First-principles data

According to r2SCAN meta-GGA, Ag₃AuZn₃ (Cmmm, No. 65) has a 400–700 nm absorption cross section per volume of a sphere in water in the small-particle limit of 13 μm²/μm³ and a 700–1350 nm absorption cross section per volume of a sphere in water in the small-particle limit of 1.8 μm²/μm³.

According to r2SCAN meta-GGA, IrRh₃ (Cmmm, No. 65) has a 400–700 nm absorption cross section per volume of a sphere in water in the small-particle limit of 6.4 μm²/μm³ and a 700–1350 nm absorption cross section per volume of a sphere in water in the small-particle limit of 1.5 μm²/μm³.

According to r2SCAN meta-GGA, Au₂BaIn (Pnma, No. 62) has a 400–700 nm absorption cross section per volume of a sphere in water in the small-particle limit of 22 μm²/μm³ and a 700–1350 nm absorption cross section per volume of a sphere in water in the small-particle limit of 6.0 μm²/μm³.

According to r2SCAN meta-GGA, ScZnAl (Immm) has a 400–700 nm absorption cross section per volume of a sphere in water in the small-particle limit of 18 μm²/μm³ and a 700–1350 nm absorption cross section per volume of a sphere in water in the small-particle limit of 6.5 μm²/μm³.

At the r2SCAN meta-GGA level, In₂Ir₂Mg₃ (R3̄m, No. 166) shows a 400–700 nm absorption cross section per volume of a sphere in water in the small-particle limit of 20 μm²/μm³ and a 700–1350 nm absorption cross section per volume of a sphere in water in the small-particle limit of 5.5 μm²/μm³.

At the r2SCAN meta-GGA level, YCuSi (P63/mmc) shows a 400–700 nm absorption cross section per volume of a sphere in water in the small-particle limit of 23 μm²/μm³ and a 700–1350 nm absorption cross section per volume of a sphere in water in the small-particle limit of 4.4 μm²/μm³.

According to r2SCAN meta-GGA, Ag₂Au₂Ba (I4/mmm, No. 139) has a 400–700 nm absorption cross section per volume of a sphere in water in the small-particle limit of 35 μm²/μm³ and a 700–1350 nm absorption cross section per volume of a sphere in water in the small-particle limit of 8.4 μm²/μm³.

According to r2SCAN meta-GGA, Ru₃Y₃Zn (Cmcm, No. 63) has a 400–700 nm absorption cross section per volume of a sphere in water in the small-particle limit of 14 μm²/μm³ and a 700–1350 nm absorption cross section per volume of a sphere in water in the small-particle limit of 4.4 μm²/μm³.

At the r2SCAN meta-GGA level, CuGaPt₂Sr (I4̄m2, No. 119) shows a 400–700 nm absorption cross section per volume of a sphere in water in the small-particle limit of 18 μm²/μm³ and a 700–1350 nm absorption cross section per volume of a sphere in water in the small-particle limit of 8.3 μm²/μm³.

At the r2SCAN meta-GGA level, MgSn₃ (Pm3̄m, No. 221) shows a 400–700 nm absorption cross section per volume of a sphere in water in the small-particle limit of 6.0 μm²/μm³ and a 700–1350 nm absorption cross section per volume of a sphere in water in the small-particle limit of 1.0 μm²/μm³.

At the r2SCAN meta-GGA level, AlRh₂Sc₃ (P4/mmm, No. 123) shows a 400–700 nm absorption cross section per volume of a sphere in water in the small-particle limit of 18 μm²/μm³ and a 700–1350 nm absorption cross section per volume of a sphere in water in the small-particle limit of 6.0 μm²/μm³.

At the r2SCAN+rVV10 level, Bi₂CaMg (P4/nmm, No. 129) shows a 400–700 nm absorption cross section per volume of a sphere in water in the small-particle limit of 9.2 μm²/μm³ and a 700–1350 nm absorption cross section per volume of a sphere in water in the small-particle limit of 12 μm²/μm³.

According to r2SCAN meta-GGA, AlCu₂Sr₂Zn (Ibam, No. 72) has a 400–700 nm absorption cross section per volume of a sphere in water in the small-particle limit of 32 μm²/μm³ and a 700–1350 nm absorption cross section per volume of a sphere in water in the small-particle limit of 4.0 μm²/μm³.

At the r2SCAN meta-GGA level, GeLa₅Ni₂ (I4/mcm, No. 140) shows a 400–700 nm absorption cross section per volume of a sphere in water in the small-particle limit of 16 μm²/μm³ and a 700–1350 nm absorption cross section per volume of a sphere in water in the small-particle limit of 5.1 μm²/μm³.

At the r2SCAN meta-GGA level, B₅Eu₂Os₃ (C2, No. 5) shows a 400–700 nm absorption cross section per volume of a sphere in water in the small-particle limit of 12 μm²/μm³ and a 700–1350 nm absorption cross section per volume of a sphere in water in the small-particle limit of 5.7 μm²/μm³.

At the r2SCAN meta-GGA level, Zn₂Zr (P6/mmm, No. 191) shows a 400–700 nm absorption cross section per volume of a sphere in water in the small-particle limit of 18 μm²/μm³ and a 700–1350 nm absorption cross section per volume of a sphere in water in the small-particle limit of 6.5 μm²/μm³.